Task: estimate the mBEEF result for TaWCo<sub>3</sub> [Cc] (remark: doubtful: it includes the strain energy of another functional's geometry).
Answer: E<sub>form</sub> 0.02 eV per atom

Q: What does MS-PBEl give for Rh2PdAl3 [P4/mmm]?
A: The E<sub>form</sub> is -1.10 eV per atom.

Q: What does DFT-PBEsol give for CoSn [P6<sub>3</sub>/mmc]?
A: The E<sub>form</sub> is -0.05 eV per atom.
In experiments on CoSn (P6/mmm), the formation enthalpy is -30.1 kJ/mol (298 K).

Task: estimate the WC result for CsAsF<sub>4</sub> [C2].
Answer: E<sub>form</sub> -2.46 eV per atom

Task: estimate the DFT-r2SCAN result for BaAg<sub>2</sub>InSe<sub>4</sub> [I-42m].
Answer: E<sub>form</sub> -0.90 eV per atom

Task: estimate the DFT-HSE06 result for LaPdSi [I4<sub>1</sub>md] (remark: doubtful: it includes the strain energy of another functional's geometry).
Answer: E<sub>form</sub> -1.06 eV per atom

Task: estimate the DFT-PBEsol result for Ag<sub>2</sub>SiSeTe<sub>2</sub> [Cmc2<sub>1</sub>].
Answer: E<sub>form</sub> -0.07 eV per atom

Q: What does LAK give for RbGeH<sub>3</sub> [P2<sub>1</sub>/m]?
A: The E<sub>form</sub> is -0.23 eV per atom.

Q: What does vdW-DF-C09 give for NiSbO<sub>4</sub> [I4<sub>1</sub>md] (remark: doubtful: it includes the strain energy of another functional's geometry)?
A: The E<sub>form</sub> is -1.14 eV per atom.

Q: What does DFT-r2SCAN give for YGe<sub>2</sub>NbO<sub>6</sub> [Amm2]?
A: The E<sub>form</sub> is -2.37 eV per atom.

Task: estimate the DFT-r2SCAN result for Rh<sub>3</sub>Ga [Pmmn].
Answer: E<sub>form</sub> -0.31 eV per atom

Task: estimate the r2SCAN+SOC result for HfZr<sub>2</sub>AlC [Cmc2<sub>1</sub>] (remark: doubtful: it includes the strain energy of another functional's geometry).
Answer: E<sub>form</sub> -0.71 eV per atom

Task: estimate the DFT-HSE06 result for delafossite CuGaO2 [R-3m].
Answer: E<sub>form</sub> -1.43 eV per atom

Q: What does BLYP+D3 give for kermesite (Sb<sub>2</sub>OS<sub>2</sub>) [P-1] (remark: doubtful: it includes the strain energy of another functional's geometry)?
A: The E<sub>form</sub> is -0.60 eV per atom.

Task: estimate the DFT-r2SCAN result for trigonal Li<sub>2</sub>ZrF<sub>6</sub>.
Answer: E<sub>form</sub> -3.69 eV per atom

Q: What does DFT-PBEsol give for ordered Ta<sub>0.5</sub>Nb<sub>0.5</sub>As<sub>0.5</sub>P<sub>0.5</sub> [Cm]?
A: The E<sub>form</sub> is -0.86 eV per atom.

Q: What does SevenNet-0 (machine-learned potential) give for ordered Mg<sub>0.5</sub>Zn<sub>0.25</sub>Hg<sub>0.25</sub>SiAs<sub>2</sub> [Pm]?
A: The E<sub>form</sub> is -0.15 eV per atom.

Q: What does OFR2 give for Mg<sub>5</sub>Rh<sub>4</sub>Pt [P4/mmm] (remark: doubtful: it includes the strain energy of another functional's geometry)?
A: The E<sub>form</sub> is -0.49 eV per atom.

Task: estimate the DFT-PBEsol result for MnFe3PtPd [Pmm2] (remark: doubtful).
Answer: E<sub>form</sub> -0.04 eV per atom

Task: estimate the DFT-PBEsol result for SrIn<sub>5</sub> [P6/mmm].
Answer: E<sub>form</sub> -0.26 eV per atom

Task: estimate the SevenNet-l3i5 (machine-learned potential) result for ordered Ba<sub>0.25</sub>Sr<sub>0.75</sub>O<sub>2</sub> [Fmmm].
Answer: E<sub>form</sub> -1.87 eV per atom

Task: estimate the DFT-r2SCAN result for TaRu5 [P-62m].
Answer: E<sub>form</sub> -0.10 eV per atom

Q: What does DFT-PBEsol give for Ag3Bi3ZrS8 [R-3m]?
A: The E<sub>form</sub> is -0.51 eV per atom.

Q: What does vdW-DF2 give for CoPt<sub>2</sub>Ni<sub>2</sub>Si<sub>4</sub> [P3m1] (remark: doubtful: it includes the strain energy of another functional's geometry)?
A: The E<sub>form</sub> is -0.05 eV per atom.